Simulation summary

We ran r2SCAN on intermetallic TaV [Cmcm] and found that its absorption cross section per unit volume of a small sphere in water from 400 to 700 nm is 9.5 μm²/μm³ and its absorption cross section per unit volume of a small sphere in water from 700 to 1350 nm is 3.2 μm²/μm³.
We ran r²SCAN+rVV10 on TaICl3 [Immm] and found that its cell volume per atom is 28.0 A^3/atom.
We ran r2SCAN on the vanadium chromium gallium nitride V3CrGa2N2 [P3m1] and found that its Ga 4p PDOS per atom integrated over occupied states is 2.3, its band center ε_4p − EF of occupied Ga states is -3.78 eV, its N 2p PDOS per atom integrated over occupied states is 4.1 and its band center ε_2p − EF of occupied N states is -6.17 eV.
We ran r²SCAN+rVV10 on AlAsS4 [P-42c] and found that its average Bader volume of Al is 5.2 Å^3, its average Bader volume of As is 14.3 Å^3 and its average Bader volume of S is 32.8 Å^3.
We ran r²SCAN+rVV10 shifted to the HSE06 gap on C10H12AgF3N2O2 [P-1] and found that its long-wavelength limit of the optical refractive index n∞ is 1.69, its clamped-ion dielectric permittivity ε(∞) is 2.85, its refractive index n (λ = 589 nm) is 1.72, its long-wavelength Δn is 0.093, its birefringence Δn at 589 nm is 0.105 and its Abbe number (νd) is 27.
We ran r²SCAN+U on Rb2NpI5Cl [I4mm] and found that its net spin moment is 0.00 μB per atom.
We ran r2SCAN on intermetallic Y2In2Al [C2/m] and found that its average Bader volume of Y is 18.5 Å^3, its average Bader volume of In is 33.6 Å^3 and its average Bader volume of Al is 21.7 Å^3.
When intermetallic MgGa2 [Pbam] is calculated with r2SCAN, the K0 is 61 GPa.